| compound | space group | theory | result |
|---|---|---|---|
| NaTlNpCl$_5$ | C2/c | r²SCAN+U | Np atomic magnetic moment μ(Np) 3.70 μB |
| CaEuO(BO3) | Pnma | r2SCAN meta-GGA | Eu atomic magnetic moment μ(Eu) 5.94 μB |
| MnInCl$_6$ | C2 | r²SCAN+U+rVV10 | Mn atomic magnetic moment μ(Mn) 3.78 μB |
| RbZn2NpBr8 | R-3 | r²SCAN+rVV10 | Np atomic magnetic moment μ(Np) 3.77 μB |
| CsRb2CrCl6 | P21/c | r²SCAN+U+rVV10 | Cr atomic magnetic moment μ(Cr) 2.75 μB |
| Pb2Eu2O7 | Fd-3m | r2SCAN meta-GGA | Eu atomic magnetic moment μ(Eu) 6.01 μB |
| Zr5Fe4Rh | P4/mmm | r2SCAN meta-GGA | Rh atomic magnetic moment μ(Rh) -0.06 μB |
| Ta2Cr2CoNi | Amm2 | r2SCAN meta-GGA | Co atomic magnetic moment μ(Co) 1.28 μB; Ni atomic magnetic moment μ(Ni) 0.15 μB |
| CeFe2Ge2 | I4/mmm | r2SCAN meta-GGA | Ce atomic magnetic moment μ(Ce) 0.77 μB; Fe atomic magnetic moment μ(Fe) 2.83 μB; Ge atomic magnetic moment μ(Ge) -0.05 μB |
| Mg2MnSnO6 | R3 | r²SCAN+U | Mn atomic magnetic moment μ(Mn) 2.67 μB |
| Sr$_3$TcO$_6$ | P2$_1$/c | r2SCAN meta-GGA | Tc atomic magnetic moment μ(Tc) 0.54 μB |
| Li$_3$ScCd$_4$ | P4/mmm | r2SCAN meta-GGA | Sc atomic magnetic moment μ(Sc) 0.27 μB |